DFT results

[SevenNet-0 (machine-learned potential)] Cd5MnPt6 [Immm]: formation energy per atom = -0.32 eV atom⁻¹